DFT results

When an isolated Cu adatom on Ru(0001) with 25% Sb in the top layer is calculated with RPBE (remark: the same calculation in r2SCAN+rVV10 missed its lab check on metal adatoms; the added element's arrangement is assumed), the Ead, free-atom reference (negative for exothermic adsorption) is -2.439 eV.